{"formula": "beta-Si3N4", "sg": "#176", "case": "Al-C pair (Al(Si)–C(N)), charge +1, spin 1/2, on the N site with 3 Si at a mean 1.73 Å, about C1 symmetry, nucleus: Si with 4 N at 1.70 to 1.90 Å, 2.72 Å from the atom with the most spin", "xc": "r²SCAN on HSE06 geometries", "remark": "the isotropic part lacks core polarization", "²⁹Si a_iso [MHz]": -15.6, "silicon-29 dipolar hyperfine coupling constant (A∥ − A_iso)/2 [MHz]": -1.96}
{"formula": "the gas-phase dissociation Bi(NH2)3 → Bi(NH2)2 + NH2", "xc": "B2GP-PLYP-D3(BJ)//ωB97X-D3(BJ)", "remark": "not checked against measurements", "BDE at 0 K [eV]": 2.47}
{"formula": "substitutional Sc on Al sites at the Σ5 (210)[001] STGB in L1₂ Al3Sc", "case": "with 2.68 solute atoms per square nanometre", "xc": "r2SCAN", "minimum Sc–Al separation [angstrom]": 2.84, "d_min(Sc-Sc) [angstrom]": 3.07, "extra boundary-normal displacement of the grains compared with the clean boundary (positive = expansion) [angstrom]": 0.14}
{"formula": "the gas-phase dissociation ReS2⁻ → ReS + S⁻", "xc": "ωB97M-V//ωB97X-D3(BJ)", "remark": "not checked against measurements; a ground state's spin is unsure", "D(0 K) [eV]": 5.66}
{"formula": "titanium-doped Hf0.5Zr0.5O2, monoclinic P21/c polymorph, 12.5% cation-site doping", "case": "epitaxially strained to the (111) plane of the polar phase at 0% biaxial strain, in its own lowest-energy orientation, single Hf14Zr14Ti4O64 SQS", "xc": "r²SCAN+rVV10", "remark": "not checked against measurements; the monoclinic phase is strongly distorted", "shortest pseudocubic lattice parameter [angstrom]": 5.039, "median of the three pseudocubic lattice parameters [angstrom]": 5.140, "long-axis lattice parameter of the pseudocubic cell [angstrom]": 5.377}
{"formula": "PdSi", "sg": "#62", "case": "vacant Si site (Va(Si))", "xc": "PBEsol + transition-state theory with r²SCAN vibrations", "remark": "the same calculation in r2SCAN missed its lab check on diffusion in compounds", "log10(D_defect,b / cm² s⁻¹) at 300 °C": -10.4}
{"formula": "gaseous WCl5(SMe2)", "case": "name: pentachloro(dimethyl sulfide)tungsten", "xc": "ωB97M-V//ωB97X-D3(BJ)", "remark": "not checked against measurements", "EA_v [eV]": 3.14}
{"formula": "N2H4/Ru(0001) with 1.9 EtCp nm⁻² preadsorbed", "case": "periodic surface cell of 1.59 square nanometres", "xc": "rev-vdW-DF2", "remark": "this method missed its lab check on clean surfaces", "adsorption energy (negative values indicate binding) [eV]": -1.10}
{"formula": "dissociation of Mo(NH)(OH)Cl2* into Mo(NH)Cl2* and OH* on Mo/N-terminated β-Mo2N(001)", "xc": "harmonic transition-state theory on rev-vdW-DF2", "remark": "this method missed its lab check on barriers; the program warned about an electronic state", "log10 of the forward rate constant in s⁻¹ at 200 °C": 1.0, "log10 of the forward rate constant in s⁻¹ at 300 °C": 3.2, "log10 of the forward rate constant in s⁻¹ at 400 °C": 4.7, "log10 of the reverse rate constant in s⁻¹ at 300 °C, per site at unit coverages": 9.1}
{"formula": "bulk PdCl2 crystal", "sg": "Pnnm", "case": "etch reaction PdCl2(s) + NH3(g) → PdCl2(NH3)(g)", "xc": "rev-vdW-DF2//r²SCAN+rVV10", "remark": "only r2SCAN+rVV10 has a lab check's verdict", "ΔE_rxn per atom removed (overall reaction) [eV]": 1.10}
{"formula": "wurtzite AlN with substitutional Zn (2.08% of cations) and substitutional O (2.08% of anions)", "case": "0 GPa, Al47ZnN47O quasirandom supercell, single configuration, one polar domain", "xc": "PBEsol", "remark": "not checked against measurements", "piezoelectric coefficient e33 [C/m2]": 1.57, "piezoelectric coefficient e31 [C/m2]": -0.62, "piezoelectric coefficient e15 [C/m2]": -0.34, "thin-film piezoelectric stress constant e31,f (clamped) [C/m2]": -1.10}
{"formula": "reaction Ir(EtCp)(cod)* → Ir(cyclo[C(CHCH3)CHCHCHCH])(cod)* + H* on Al/Ir-terminated IrAl(110)", "case": "cod: 1,5-cyclooctadiene", "xc": "harmonic transition-state theory on r²SCAN+rVV10//rev-vdW-DF2", "remark": "the same calculation in rev-vdW-DF2 missed its lab check on barriers", "log10 of the forward rate constant in s⁻¹ at 200 °C": 7.0, "log10 of the forward rate constant in s⁻¹ at 300 °C": 8.0, "log10 of the forward rate constant in s⁻¹ at 400 °C": 8.7, "log10 of the reverse rate constant in s⁻¹ at 300 °C, per site at unit coverages": -7.6, "log10 of the reactive sticking coefficient at 300 °C": -0.3}